First-principles data

Formula & Space group & Case & Method & Result & expt. \\
\hline
orthorhombic Sn$_2$AuSb$_2$ & Pban, no. 50 & 2:2 superlattice & DFT-PBE & ρ 8.430 g/cm³; mean distance to the closest neighbouring atom 2.924 angstrom; a 6.543 angstrom; lattice parameter b 6.643 angstrom; unit-cell edge length c 12.29 angstrom; mean nearest-neighbour (NN) distance of tin for a coordination number of 4 2.999 angstrom & - \\
defect chalcopyrite Al$_2$HgS$_4$ & - & - & DFT-PBEsol & ρ 4.104 g/cm³; mean distance to the closest neighbouring atom 2.304 angstrom; a 5.508 angstrom; unit-cell edge length c 10.21 angstrom; mean nearest-neighbour (NN) distance of aluminum for a coordination number of 4 2.264 angstrom & density 4.08 g/cm³ (defect chalcopyrite, 298 K), a = 5.488, c = 10.26 Å (defect chalcopyrite, 298 K) \\
orthorhombic Ga$_2$Al$_2$PAs$_2$Sb & Amm2, no. 38 & 1:1 superlattice & DFT-PBE & ρ 4.208 g/cm³; mean distance to the closest neighbouring atom 2.464 angstrom; a 4.106 angstrom; lattice parameter b 8.218 angstrom; unit-cell edge length c 11.60 angstrom; mean nearest-neighbour (NN) distance of gallium for a coordination number of 4 2.518 angstrom & - \\
NbMoSSeTe2 & P3m1 & 1 + 1 superlattice & rev-vdW-DF2 & ρ 6.778 g/cm³; mean distance to the closest neighbouring atom 2.602 angstrom; a 3.453 angstrom; unit-cell edge length c 13.17 angstrom; mean nearest-neighbour (NN) distance of molybdenum for a coordination number of 6 2.597 angstrom; mean nearest-neighbour (NN) distance of niobium for a coordination number of 6 2.689 angstrom & - \\
Ti2TaNbRu4 & P4/mmm & 2 + 2 superlattice & DFT-PBEsol & ρ 10.88 g/cm³; mean distance to the closest neighbouring atom 2.649 angstrom & - \\
TaAsP & P2/c & 2 + 2 superlattice & DFT-PBE & ρ 9.226 g/cm³; mean distance to the closest neighbouring atom 2.533 angstrom; a 7.693 angstrom; lattice parameter b 6.730 angstrom; unit-cell edge length c 9.173 angstrom; interaxial angle β in the conventional cell 119.6 ° & - \\
monoclinic GaAlPSb & Pm, no. 6 & 1:1 superlattice & DFT-PBE & ρ 4.093 g/cm³; mean distance to the closest neighbouring atom 2.466 angstrom; a 7.170 angstrom; lattice parameter b 4.149 angstrom; unit-cell edge length c 7.205 angstrom; interaxial angle β in the conventional cell 109.2 ° & - \\
monoclinic Y$_2$AgRbF$_8$ & P2$_1$/m, no. 11 & 2:2 superlattice & DFT-PBEsol & ρ 4.671 g/cm³; mean distance to the closest neighbouring atom 2.272 angstrom; a 8.218 angstrom; lattice parameter b 3.951 angstrom; unit-cell edge length c 11.48 angstrom; interaxial angle β in the conventional cell 93.98 ° & - \\